Computed values

Q: What does DFT-r2SCAN give for B on Si's site at the Si core of the basal 90° Shockley partial in SiC (P63mc) (4H polytype, Burgers vector 1/3⟨1-100⟩, line along ⟨11-20⟩, glide plane (0001), core structure: glide set, with the single-period reconstruction, one defect per 12.3 Å of line) (remark: this method missed its lab check in Si)?
A: The segregation energy to the dislocation with EF at VBM + 0.51 eV, sign chosen so that positive means attraction is 2.55 eV and the segregation energy to the dislocation with EF at VBM + 2.07 eV, sign chosen so that positive means attraction is 0.91 eV.